Computed values

With HSE, we obtain for AmOBr3 [C2/m, monoclinic] a calculated band gap in one spin channel of 4.55 eV.